Computed values

PBEsol gives GeV5 (space group Cmmm, No. 65) (at 10 gigapascals) a wavenumber of the lowest-lying optical phonon at the Brillouin zone centre (negative if imaginary) of 132.8 cm^-1. r2SCAN predicts that GaAl4P5 (space group I-4) (+0.8% biaxial strain in the (001) plane) has a wavenumber of the lowest-lying optical phonon at the Brillouin zone centre (negative if imaginary) of 148.1 cm^-1, an average lattice thermal conductivity at 300 K of 43.11 W/m-K, a lattice contribution to the thermal conductivity normal to the c axis at 300 K of 43.59 W/m-K, a κph ∥ c at 300 K of 42.15 W/m-K and a direction-averaged lattice contribution to the thermal conductivity at 300 K with every element isotopically pure of 44.09 W/m-K. HSE06 predicts that beta-BMo (+0.5% (010) biaxial strain) has a wavenumber of the lowest-lying optical phonon at the Brillouin zone centre (negative if imaginary) of 203.1 cm^-1. PBEsol gives In2O5Sr2 (space group C2/m, No. 12) a wavenumber of the lowest-lying optical phonon at the Brillouin zone centre (negative if imaginary) of 102.2 cm^-1, an orientationally averaged electronic relative permittivity εr,∞ of 4.496, an average lattice thermal conductivity at 300 K of 5.362 W/m-K, a direction-averaged lattice contribution to the thermal conductivity at 300 K with every element isotopically pure of 5.367 W/m-K and a static refractive index n(0) averaged over directions of 2.120.